DFT results

Task: estimate the PBEsol result for Hg3S2Se (Cm).
Answer: cell length a 7.296 angstrom, b 12.64 angstrom, c lattice constant 7.307 angstrom, volumetric mass density 7.787 g/cm^3, ⟨dNN⟩ 2.559 angstrom and β angle of the conventional unit cell 109.5 degrees

Task: estimate the PBE result for the (010) surface of ordered Sn0.5Ge0.5S0.5Te0.5 (Cm) (8.4 Å thin film).
Answer: ionization potential 4.74 eV

Task: estimate the PBEsol result for Ta2WMo2 (I4mm).
Answer: elastic constant C33 441.7 GPa and elastic constant C44 91.11 GPa

Q: What does PBEsol give for the (0001) surface of C40 VSi2 (P6422) (8.4 Å film)?
A: The electronic DOS in a window of about ±0.2 eV centered on the Fermi energy is 0.664 states/eV per atom, the spin polarization P close to the Fermi level is -7.15 % and the highest spin moment of any atom is 0.910 μ_B.

Q: What does PBEsol give for C_N in Ca4In2N (I41/amd) (site fraction 1/4)?
A: The cell length a is 4.876 angstrom, the c lattice constant is 29.01 angstrom, the average bond length at the dopant site (6 nearest neighbors) is 2.432 angstrom and the per-atom volume change ΔV/V0 is 1.986 %.

Task: estimate the PBE result for Ga_Ge in ordered Ge0.5SiSn0.5C (P3m1) (25% Ga substitution).
Answer: electronic DOS in a window of about ±0.4 eV centered on the Fermi energy 0.129 states/eV per atom

Task: estimate the WC result for the (100) surface of HfVO4 (P-421m) (4.7 Å film).
Answer: electronic DOS in a window of about ±0.2 eV centered on the Fermi energy 0.454 states/eV per atom and highest spin moment of any atom 0.939 μ_B

Task: estimate the PBE result for As_Si in MnP-type IrSi (Pnma) (site fraction 1/16).
Answer: ΔE_sub 0.90 eV

Task: estimate the SevenNet-0 (machine-learned potential) result for the (10-10) surface of YGaPb (P-62m) (19.9 Å film).
Answer: specific surface energy 0.71 J/m^2

Task: estimate the PET-OMAD-S (machine-learned potential) result for VMo3 (Cmmm) (remark: without LO-TO splitting).
Answer: highest optical phonon frequency at Γ 273 cm-1

Task: estimate the PET-MAD-S 1.6 (machine-learned potential) result for the (11-20) surface of ordered Ba0.5Sr0.5FI (R-3m) (6.4 Å thin film).
Answer: specific surface energy 0.19 J/m^2

Q: What does PET-MAD-S 1.6+D3(BJ) (machine-learned potential) give for a sheet of ordered BiSbSe0.5Te2.5 (C2/m) (2L)?
A: The cleavage energy is 0.34 J/m^2.

Q: What does r2SCAN+D3(BJ)-ATM give for As_Si (site 1 of 2) in PtPdSi2 (P21/m) (biaxially strained by -3% in the ordered crystal's own (010) plane, 1 out of 16)?
A: The electronic DOS in a window of about ±0.4 eV centered on the Fermi energy is 0.231 states/eV per atom.

Q: What does PBE give for ordered HfSnSe1.5S2.5 (Cm) (remark: doubtful: it includes the strain energy of another functional's geometry)?
A: The formation energy from the elements is -0.88 eV/atom.

Q: What does PBEsol give for RuPd (P4/mmm)?
A: The electronic DOS in a window of about ±0.4 eV centered on the Fermi energy is 1.409 states/eV per atom, the VRH shear modulus G is 129.3 GPa, the Hill Young's modulus EH is 335.1 GPa, the isotropically averaged Drude plasma energy is 7.922 eV, the bare in-plane plasma frequency ωp,ab is 7.779 eV and the c-axis Drude plasma frequency is 8.198 eV.

Q: What does HSE06@PBE give for α-SnS (Pnma)?
A: The calculated band gap Eg is 1.42 eV.
Measurements on it find a band gap of 1.1 eV (herzenbergite, indirect).